First-principles data

vdW-DF-cx run on zincblende ZnS finished: computed energy gap = 2.32 eV [experiment: band gap 3.6 eV (β, 0 K)]
GGA-PBEsol run on Co2PtPd (Pmmm) finished: total magnetic moment per atom = 1.10 μB per atom
PET-OMAD-S+D3(BJ) (machine-learned potential) run on ordered Mo0.75W0.25S2 (Imm2) finished: bulk elastic modulus = 82 GPa
DFT-LDA run on HfTa3Si4 (Pm) finished: E_form = -0.56 eV/atom